Calculated properties

Within HSE06-D3(BJ)//r2SCAN+rVV10, the reaction O-H* + Mo(C6H6)2 → O-Mo(C6H6)(C6H6·H)* on methylated amorphous SiO2 (a model of SiOCH), with 2.8 Si-CH3 and 1.4 OH per nm² (1.45 nm² cell) (remark: not checked against measurements; a structure isn't fully relaxed; one patch of a glass that a learned potential made; the slab may have a lower form) is found to have a reaction energy (from the separated reactants to the adsorbed products) of -0.40 eV.
Germanium incorporated on the antimony sublattice (Ge_{Sb}) in InSb-I (with the pure elements as reservoirs) was studied in HSE06 (remark: an unsure finite-size correction; not checked against measurements), where its formation energy with Fermi level in mid gap equals 0.91 eV, its most stable charge with Fermi level in mid gap equals -1 e and its formation energy with Fermi level at valence band top (charge -1) equals 1.09 eV.
Within r2SCAN+rVV10, a single adatom of Ru on Mo(110) with one quarter of its top-layer sites taken by Ge (remark: not checked against measurements; the added element's arrangement is assumed) is found to have a hopping diffusion barrier in the easiest direction of 0.708 eV and a barrier for exchange with a surface atom of 0.442 eV.
Within r2SCAN, an O atom (bonded to 1 Ga and 2 Zn; 3.27 Å from the defect) at interstitial H (charge +1; as a hydroxyl; nearest metals Zn at 2.5 Å, In at 2.6 Å, Ga at 2.6 Å, Zn at 2.6 Å and Zn at 2.8 Å) in InGaZnO4 in a low-density amorphous state at 4.75 g/cm³ (remark: such values missed their lab check; a learned potential made the glass; includes a lasting rearrangement of the glass) is found to have a quadrupole coupling C_Q of ¹⁷O of 4.96 MHz and a field-gradient asymmetry η of 0.45.
Within RPBE//r2SCAN+rVV10, the reaction PH2* + H* → PH* + H2(g) (elimination from an adsorbed fragment; the group's H leaves with the other site's H) at two neighbouring rebonded atoms at a step's foot (Si-PH2 and Si-H) on otherwise H-terminated Si(001)-(2×1) with rebonded SB steps (4.73 nm² cell) (remark: not checked against measurements; its electronic state is in doubt; the path's product lies well above the lowest; the saddle may be that of another motion) is found to have a reverse barrier (from the adsorbed products) of 0.10 eV.
the gas-phase ion-pair formation e⁻ + Al(iPr) → Al⁺ + iPr⁻ + e⁻ was studied in ωB97M-V//ωB97X-D3(BJ) (remark: not checked against measurements), where its thermochemical threshold energy at 0 K equals 8.56 eV.
Within rev-vdW-DF2//r2SCAN+rVV10, Cl-doped monolayer MoS2, Cl substituting for S at 1.4 nm⁻² (1.40 nm² cell) is found to have a shift of the vacuum level from the unmodified surface (against the potential deep in the slab) of -0.08 eV.
the abstraction RhH(CO)4(g) + H(g) → Rh(CO)4(g) + H2(g) was studied in ωB97M-V//ωB97X-D3(BJ) (remark: this method missed its lab check on activation energies), where its activation enthalpy at 298 K (from separated reactants, doublet path) equals 2.7 kJ/mol.
Within ωB97M-V//ωB97X-D3(BJ), the electron-attachment-induced cleavage of vapor-phase W(O)H2 into neutral W(O)H and the atomic hydrogen anion (remark: not checked against measurements) is found to have a thermochemical threshold energy at 0 K of 2.59 eV.
the gas-phase dissociative ionization e⁻ + TaCl4(OSiMe3) → TaCl3(OSiMe3) + Cl⁺ + 2 e⁻ was studied in B2GP-PLYP-D3(BJ)//ωB97X-D3(BJ) (remark: not checked against measurements), where its thermochemical threshold energy at 0 K equals 16.98 eV.
The reaction 1/2 F2(g) → F(surface) on initially bare Si0.5Ge0.5(100), with buckled dimers (p(2×2)), after adsorbing 9.8 F per nm² (1.23 nm² cell) was studied in RPBE//r2SCAN+rVV10 (remark: r2SCAN+rVV10 missed its lab check on metals; a rebuilt layer, which a real surface needn't reach; one random arrangement of the alloy), where its mean reaction energy (from zero up to this coverage) equals -4.05 eV and its mean reaction energy (from 8.2 per nm² up to this coverage) equals -4.06 eV.
Within r2SCAN ΔSCF, an O atom (neighbours Ga at 1.84 Å (which has 3 O), Zn at 1.90 Å (4 O), In at 2.14 Å (5 O); 2.23 Å from the defect) at an O vacancy holding two H (charge 0; as two H on metals; the missing O was bonded to 2 In and 2 Ga; nearest metals Ga at 1.7 Å, Ga at 2.2 Å, In at 2.4 Å, In at 2.4 Å and Zn at 3.6 Å) in amorphous In-Ga-Zn-O (In:Ga:Zn = 4:2:3) (remark: not checked against measurements; a learned potential made the glass) is found to have a core-level O 1s binding-energy shift (relative to its element's mean in the defect-free film) of 0.05 eV.
bulk InAs (F-43m) in which 1.56% of the indium sites are occupied by cadmium (impurity density 2.8×10²⁰ cm⁻³) (periodic array of neutral dopants, at the undoped r2SCAN+rVV10 lattice, no spin-orbit coupling) was studied in LAK on r2SCAN geometries (remark: not checked against measurements), where its number of free holes per dopant equals 1.
Nb adatom on a free-standing 1H-MoS2 monolayer containing a single top-layer S vacancy (where it lands from above) was studied in r2SCAN+rVV10, where its Bader charge of Nb equals 0.96 e, its Hirshfeld moment of Nb equals 0.94 μB, its net spin moment equals 1 μB, its shortest Nb-Mo distance equals 2.62 Å and its shortest Nb-S distance equals 2.69 Å.
Within PBEsol, phosphorus at the coincidence-lattice interface of iridium (111) with the nitrogen-terminated (111) face of TiN (one solute atom per 1.02 nm², matched at 16:13 surface cells, rotated by 13.9°, TiN strained by 0.8% and 0.8%) (remark: the same calculation in r2SCAN missed its lab check; an idealized interface, with no sites tried inside the TiN) is found to have a Rice-Wang change in the work of separation per solute atom (negative if embrittling) (solute on the TiN fracture surface) of -0.75 eV.
the gas-phase reaction Nb(NMe2)5 → Nb(NMe2)4 + NMe2 was studied in a collision-limit estimate on ωB97M(2)//PBE0-D3(BJ) (remark: not checked against measurements), where its log10 of an upper bound on the high-pressure rate constant in s⁻¹ (200 °C) equals -4.9, its log10 of an upper bound on the high-pressure rate constant in s⁻¹ (300 °C) equals -0.6 and its log10 of an upper bound on the high-pressure rate constant in s⁻¹ (400 °C) equals 2.4.
A surface O atom (bonded to 2 Al, and to Hf of the adsorbate; level with the adsorbate-free surface's top heavy atom) beside the adsorbed product of the step O-H* + Hf(OMe)4 → O-Hf(OMe)3* + MeOH on hydroxylated α-Al2O3(0001) surface with 15.3 bridging OH groups per nm² (coverage 0.73 per nm²) was studied in r2SCAN on r2SCAN+rVV10 geometries (remark: the product may have lower forms), where its Bader charge of O (ground state) equals -1.50 e and its Bader charge of O (with the core hole, counting its charge) equals -0.87 e.
Within HSE06 on r2SCAN+rVV10 geometries, gallium-doped AlN, hexagonal BN-like polymorph with planarity enforced, 16.7% cation-site doping (stress-free, one quasi-random Al40Ga8N48 cell) (remark: not checked against measurements) is found to have a highest filled level relative to the wurtzite phase's (aligned at the anions) of 1.10 eV and a lowest empty level relative to the wurtzite phase's (aligned at the anions) of 0.25 eV.
Ca-doped monoclinic ZrO2 (P21/c) with Ca on 3.12% of cation sites and charge-compensating vacancies on 1.56% of O sites (stress-free, one quasi-random Zr31CaO63 cell) was studied in LDA (remark: not checked against measurements), where its energy relative to the polar Pca21 phase equals -33.6 meV per formula unit.
Within HISS + one-dimensional multiphonon theory with HSE06 coupling, a nitrogen vacancy defect (Vac_{N}) in β-Si3N4 (on the N site with 3 Si neighbours at a mean 1.74 Å, net spin 1 μB at charge 0 and 0 μB at charge -1, in a metastable form at charge 0) (remark: from an extrapolated curve; other routes probably dominate; such values missed their lab check badly, and real capture can be far faster) is found to have a direct multiphonon capture cross-section at 300 K (electron capture at charge 0) of 5.2e-24 cm².
the ionizing electron–NbCl5(CO) collision in the gas phase that yields the NbCl5 cation, a neutral CO fragment and 2 free electrons was studied in ωB97M-V//ωB97X-D3(BJ) (remark: not checked against measurements), where its thermochemical threshold energy at 0 K equals 10.50 eV.
the gas-phase dissociation CF3Cl⁻ (much stretched) → CF2Cl⁻ + F was studied in ωB97M-V//ωB97X-D3(BJ) (remark: not checked against measurements), where its dissociation energy at 0 K equals 3.56 eV.
the gas-phase reaction HfCl4 + cyclo[OSiH2OSiH2] → Hf(OSiH2OSiH2Cl)Cl3 (second reactant: a molecular model of a siloxane ring of two Si; surface modeled: silica) was studied in transition-state theory with Eckart tunneling on CCSD(T)//ωB97X-D3(BJ) (remark: not checked against measurements; overstated, as the saddle lies below the reactants; its basis overbinds saddles with such heavy atoms, so the barrier is probably too low), where its log10 of the rate constant in cm³ molecule⁻¹ s⁻¹ (100 °C, high-pressure limit) equals -9.6, its log10 of the rate constant in cm³ molecule⁻¹ s⁻¹ (200 °C, high-pressure limit) equals -9.7, its log10 of the rate constant in cm³ molecule⁻¹ s⁻¹ (300 °C, high-pressure limit) equals -10.1 and its log10 of the rate constant in cm³ molecule⁻¹ s⁻¹ (400 °C, high-pressure limit) equals -10.5.
Within PBEsol, the band of the C-H stretch of CH3 bonded to N (the higher in wavenumber of 2 such; 2 modes per cell) at the reacting site before the step NMe2* + H* → HNMe2 (earlier: HNMe2 dissociates at a bond to H) on bare Ru(0001) surface (1.0 nm² cell) is found to have a mean length of the stretching bonds of 1.109 Å.